First-principles data

Q: What does PBE0-D3(BJ)/SMD//B3LYP-D4 with no outer waters give for Br⁻ coordination to aqueous [Co(H2O)6]²⁺ forming [CoBr(H2O)5]⁺ and releasing H2O (remark: the same calculation in ωB97M-V/SMD missed its lab check; the method's mean absolute error on like measurements is 8.8 log units)?
A: The log10 of the binding constant at 25 °C is 5.8.

Q: What does ωB97M-V/SMD//B3LYP-D4 with 12 explicit outer waters give for the aqueous-phase ligand exchange [Fe(H2O)6]²⁺ + H3SiO4⁻ → [Fe(H3SiO4)(H2O)5]⁺ + H2O (ligand, in any protonation state: silicate) (remark: this method missed its lab check; the method's mean absolute error on like measurements is 1.8 log units)?
A: The log10 of the binding constant at 25 °C is 3.8 and the standard Gibbs energy of reaction at 25 °C is -21.6 kJ/mol.

Q: What does ωB97M-V/SMD//B3LYP-D4 with no outer waters give for the aqueous equilibrium [Au(H2O)2]⁺ + SO3²⁻ ⇌ [Au(SO3)(H2O)]⁻ + H2O (ligand, in any protonation state: sulfite) (remark: this method missed its lab check; the method's mean absolute error on like measurements is 8.1 log units)?
A: The log10 of the binding constant at 25 °C is 27.7 and the standard Gibbs energy of reaction at 25 °C is -158.4 kJ/mol.

Q: What does LC-ωPBE-D3(BJ)/SMD//B3LYP-D4 with no outer waters give for the aqueous equilibrium [Co(H2O)6]²⁺ + CHN4⁻ ⇌ [Co(CHN4)(H2O)5]⁺ + H2O (ligand, in any protonation state: tetrazolate) (remark: the same calculation in ωB97M-V/SMD missed its lab check; the method's mean absolute error on like measurements is 8.8 log units)?
A: The log10 of the binding constant at 25 °C is 6.7.

Q: What does ωB97M-V/SMD//B3LYP-D4 with no outer waters give for the aqueous equilibrium [PbF3]⁻ + F⁻ ⇌ [PbF4]²⁻ (remark: this method missed its lab check; the method's mean absolute error on like measurements is 8.1 log units)?
A: The log10 of the binding constant at 25 °C is 1.0 and the standard Gibbs energy of reaction at 25 °C is -5.4 kJ/mol.

Task: estimate the ωB97M-V/SMD//B3LYP-D4 with 12 explicit outer waters plus a DLPNO-CCSD(T) correction found without them result for [Al(H2O)6]3+ + F- = [AlF(H2O)5]2+ + H2O (aqueous) (remark: the same calculation in ωB97M-V/SMD missed its lab check; the method's mean absolute error on like measurements is 2.3 log units).
Answer: log10 of the binding constant at 25 °C 8.0

Task: estimate the r²SCAN-D4/SMD//B3LYP-D4 with 12 explicit outer waters result for the formation of [Zn(C6H5N3)(H2O)5]²⁺ from [Zn(H2O)6]²⁺ and C6H5N3 in aqueous solution with release of H2O (ligand, in any protonation state: benzotriazole) (remark: the same calculation in ωB97M-V/SMD missed its lab check; the method's mean absolute error on like measurements is 1.9 log units).
Answer: log10 of the binding constant at 25 °C -0.6

Task: estimate the ωB97M-V/C-PCM//B3LYP-D4 with no outer waters result for the formation of [Y(SO4)(H2O)7]⁺ and H2O from [Y(H2O)8]³⁺ and SO4²⁻ in aqueous solution (ligand, in any protonation state: sulfate) (remark: the same calculation in ωB97M-V/SMD missed its lab check).
Answer: log10 of the binding constant at 25 °C 20.7

Q: What does PBE0-D3(BJ)/SMD//B3LYP-D4 with no outer waters give for the aqueous equilibrium [In(H2O)6]³⁺ + C6H4N3⁻ ⇌ [In(C6H4N3)(H2O)6]²⁺ (ligand, in any protonation state: benzotriazole) (remark: the same calculation in ωB97M-V/SMD missed its lab check; the method's mean absolute error on like measurements is 8.8 log units)?
A: The log10 of the binding constant at 25 °C is 9.6.

Task: estimate the r²SCAN-D4/SMD//B3LYP-D4 with 12 explicit outer waters result for the aqueous-phase ligand exchange [Ni(H2O)6]²⁺ + H2PO4⁻ → [Ni(H2PO4)(H2O)5]⁺ + H2O (ligand, in any protonation state: phosphate) (remark: the same calculation in ωB97M-V/SMD missed its lab check; the method's mean absolute error on like measurements is 1.9 log units).
Answer: log10 of the binding constant at 25 °C 2.3

Q: What does r²SCAN-D4/SMD//B3LYP-D4 with 12 explicit outer waters give for the ligand-exchange equilibrium [In(H2O)6]³⁺ + C2H4NO2⁻ ⇄ [In(C2H4NO2)(H2O)4]²⁺ + 2 H2O in aqueous medium (ligand, in any protonation state: acetohydroxamate) (remark: the same calculation in ωB97M-V/SMD missed its lab check; the method's mean absolute error on like measurements is 1.9 log units)?
A: The log10 of the binding constant at 25 °C is 10.9.

Q: What does ωB97M-V/SMD//B3LYP-D4 with 12 explicit outer waters give for the aqueous-phase ligand exchange [Mg(H2O)6]²⁺ + H3SiO4⁻ → [Mg(H3SiO4)(H2O)5]⁺ + H2O (ligand, in any protonation state: silicate) (remark: this method missed its lab check; the method's mean absolute error on like measurements is 1.8 log units)?
A: The log10 of the binding constant at 25 °C is 2.5 and the standard Gibbs energy of reaction at 25 °C is -14.2 kJ/mol.

Q: What does PBE0-D3(BJ)/SMD//B3LYP-D4 with 12 explicit outer waters give for the reaction [Fe(H2O)6]³⁺ + C2H2O2S²⁻ ⇌ [Fe(C2H2O2S)(H2O)4]⁺ + 2 H2O in aqueous solution (ligand, in any protonation state: thioglycolate) (remark: the same calculation in ωB97M-V/SMD missed its lab check; the method's mean absolute error on like measurements is 2.2 log units; a ligand is largely a radical, so the oxidation state is only formal)?
A: The log10 of the binding constant at 25 °C is 18.6.

Task: estimate the ωB97M-V/SMD//B3LYP-D4 with 12 explicit outer waters plus a DLPNO-CCSD(T) correction found without them result for the aqueous equilibrium [Sc(HO2)(H2O)5]²⁺ + HO2⁻ ⇌ [Sc(HO2)2(H2O)4]⁺ + H2O (ligand, in any protonation state: peroxide) (remark: the same calculation in ωB97M-V/SMD missed its lab check; the method's mean absolute error on like measurements is 2.3 log units).
Answer: log10 of the binding constant at 25 °C 8.1

Q: What does PBE0-D3(BJ)/SMD//B3LYP-D4 with no outer waters give for C3H6NO3⁻ binding to [Cu(H2O)4]⁺ in water to give [Cu(C3H6NO3)(H2O)2] with release of 2 H2O (ligand, in any protonation state: L-serinate) (remark: the same calculation in ωB97M-V/SMD missed its lab check; the method's mean absolute error on like measurements is 8.8 log units; a structure keeps a stray imaginary mode)?
A: The log10 of the binding constant at 25 °C is 10.3.

Q: What does r²SCAN-D4/SMD//B3LYP-D4 with no outer waters give for the aqueous-phase ligand exchange equilibrium [Fe(H2O)6]³⁺ + C3H4N2 ⇄ [Fe(C3H4N2)(H2O)5]³⁺ + H2O (ligand, in any protonation state: pyrazole) (remark: the same calculation in ωB97M-V/SMD missed its lab check; the method's mean absolute error on like measurements is 8.8 log units)?
A: The log10 of the binding constant at 25 °C is 4.3.

Task: estimate the LC-ωPBE-D3(BJ)/SMD//B3LYP-D4 with no outer waters result for the aqueous equilibrium [Pt(H2O)4]²⁺ + C2H8N2 ⇌ [Pt(C2H8N2)(H2O)2]²⁺ + 2 H2O (ligand, in any protonation state: ethylenediamine) (remark: the same calculation in ωB97M-V/SMD missed its lab check; the method's mean absolute error on like measurements is 8.8 log units).
Answer: log10 of the binding constant at 25 °C 38.0

Q: What does ωB97M-V/SMD//B3LYP-D4 with 12 explicit outer waters give for the ligand exchange [Au(H2O)2]⁺ + C6H5N3 → [Au(C6H5N3)(H2O)]⁺ + H2O in water (ligand, in any protonation state: benzotriazole) (remark: this method missed its lab check; the method's mean absolute error on like measurements is 1.8 log units)?
A: The log10 of the binding constant at 25 °C is 8.5 and the standard Gibbs energy of reaction at 25 °C is -48.5 kJ/mol.

Task: estimate the ωB97M-V/SMD//B3LYP-D4 with no outer waters result for CH2N5⁻ binding to [Cu(CH2N5)(H2O)5]⁺ in water to give [Cu(CH2N5)2(H2O)3] with release of 2 H2O (ligand, in any protonation state: 5-aminotetrazolate) (remark: this method missed its lab check; the method's mean absolute error on like measurements is 8.1 log units).
Answer: log10 of the binding constant at 25 °C 7.5 and standard Gibbs energy of reaction at 25 °C -42.5 kJ/mol

Task: estimate the PBE0-D3(BJ)/SMD//B3LYP-D4 with 12 explicit outer waters result for [Zn(H2O)6]²⁺ + HS⁻ = [Zn(HS)(H2O)4]⁺ + 2 H2O (aqueous) (ligand, in any protonation state: sulfide) (remark: the same calculation in ωB97M-V/SMD missed its lab check; the method's mean absolute error on like measurements is 2.2 log units).
Answer: log10 of the binding constant at 25 °C 7.6

Q: What does r²SCAN-D4/SMD//B3LYP-D4 with no outer waters give for the aqueous equilibrium [Zn(C2H8N2)(H2O)4]²⁺ + C2H8N2 ⇌ [Zn(C2H8N2)2(H2O)2]²⁺ + 2 H2O (ligand, in any protonation state: ethylenediamine) (remark: the same calculation in ωB97M-V/SMD missed its lab check; the method's mean absolute error on like measurements is 8.8 log units)?
A: The log10 of the binding constant at 25 °C is 9.5.

Task: estimate the LC-ωPBE-D3(BJ)/SMD//B3LYP-D4 with no outer waters result for the aqueous equilibrium [Pd(NH3)3(H2O)]²⁺ + NH3 ⇌ [Pd(NH3)4]²⁺ + H2O (remark: the same calculation in ωB97M-V/SMD missed its lab check; the method's mean absolute error on like measurements is 8.8 log units).
Answer: log10 of the binding constant at 25 °C 10.3

Q: What does ωB97M-V/C-PCM//B3LYP-D4 with no outer waters give for the aqueous-phase ligand exchange [Cu(H2O)6]²⁺ + C2F3O2⁻ → [Cu(C2F3O2)(H2O)5]⁺ + H2O (ligand, in any protonation state: trifluoroacetate) (remark: the same calculation in ωB97M-V/SMD missed its lab check)?
A: The log10 of the binding constant at 25 °C is 8.3.

Q: What does LC-ωPBE-D3(BJ)/SMD//B3LYP-D4 with no outer waters give for the anation of [Co(H2O)6]³⁺ by H2PO4⁻ in aqueous medium to yield [Co(H2PO4)(H2O)5]²⁺ and H2O (ligand, in any protonation state: phosphate) (remark: the same calculation in ωB97M-V/SMD missed its lab check; the method's mean absolute error on like measurements is 8.8 log units)?
A: The log10 of the binding constant at 25 °C is 12.5.